Task: estimate the r2SCAN result for orthorhombic NbRuRhPd (Pmmm).
Answer: Ru quadrupolar coupling magnitude 46.0 MHz, highest Ru NQR frequency 13.3 MHz, V$_{zz}$(Rh) 2.95 ×10²¹ V/m², electric field gradient asymmetry η at the rhodium nucleus 0.77, V$_{zz}$(Pd) -2.16 ×10²¹ V/m² and electric field gradient asymmetry η at the palladium nucleus 0.66

Q: What does r2SCAN give for TaNiB (Pnma)?
A: The Ni quadrupolar coupling magnitude is 10.6 MHz, the highest Ni NQR frequency is 5.31 MHz, the V$_{zz}$(B) is 0.51 ×10²¹ V/m², the electric field gradient asymmetry η at the boron nucleus is 0.46, the B quadrupolar coupling magnitude is 0.499 MHz and the highest B NQR frequency is 0.258 MHz.

Q: What does r2SCAN give for rhombohedral VCo$_{2}$Pd (R-3m)?
A: The Pd quadrupolar coupling magnitude is 96.2 MHz and the highest Pd NQR frequency is 27.9 MHz.

Q: What does r2SCAN give for tetragonal Ba$_{2}$CaAg$_{3}$Sn$_{4}$ (P-4m2)?
A: The Ca quadrupolar coupling magnitude is 1.08 MHz and the highest Ca NQR frequency is 0.231 MHz.

Task: estimate the r2SCAN result for trigonal CaAcReO$_{6}$ (P312).
Answer: O quadrupolar coupling magnitude 1.18 MHz and highest O NQR frequency 0.350 MHz

Task: estimate the r2SCAN result for orthorhombic InGeF$_{5}$ (Immm).
Answer: Ge quadrupolar coupling magnitude 42.9 MHz and highest Ge NQR frequency 6.99 MHz

Q: What does r2SCAN give for trigonal LaMgReO$_{6}$ (P312)?
A: The Mg quadrupolar coupling magnitude is 0.688 MHz, the highest Mg NQR frequency is 0.206 MHz, the V$_{zz}$(Re) is 0.86 ×10²¹ V/m², the electric field gradient asymmetry η at the rhenium nucleus is 0.00, the Re quadrupolar coupling magnitude is 40.1 MHz and the highest Re NQR frequency is 12.0 MHz.

Q: What does r2SCAN give for orthorhombic LaGeF (Cmcm)?
A: The Ge quadrupolar coupling magnitude is 40.6 MHz, the highest Ge NQR frequency is 6.48 MHz, the V$_{zz}$(F) is 0.76 ×10²¹ V/m² and the electric field gradient asymmetry η at the fluorine nucleus is 0.27.

Q: What does r2SCAN give for trigonal BaOs$_{2}$O$_{6}$ (P-31m)?
A: The O quadrupolar coupling magnitude is 2.94 MHz and the highest O NQR frequency is 0.827 MHz.

Task: estimate the r²SCAN+U+rVV10 result for CsRbNiCl4 (P21/m).
Answer: Rb quadrupolar coupling magnitude 8.77 MHz, highest Rb NQR frequency 5.01 MHz, V$_{zz}$(Ni) 4.40 ×10²¹ V/m², electric field gradient asymmetry η at the nickel nucleus 0.72, Ni quadrupolar coupling magnitude 17.2 MHz and highest Ni NQR frequency 9.33 MHz

Q: What does r2SCAN give for BaMg2AgAu4 (R-3m)?
A: The Mg quadrupolar coupling magnitude is 7.99 MHz, the highest Mg NQR frequency is 2.40 MHz, the V$_{zz}$(Ag) is 1.02 ×10²¹ V/m² and the electric field gradient asymmetry η at the silver nucleus is 0.00.

Q: What does r2SCAN give for monoclinic NaLu(CO$_{3}$)$_{2}$ (C2/c)?
A: The Lu quadrupolar coupling magnitude is 738 MHz, the highest Lu NQR frequency is 153 MHz, the V$_{zz}$(C) is 3.04 ×10²¹ V/m² and the electric field gradient asymmetry η at the carbon nucleus is 0.05.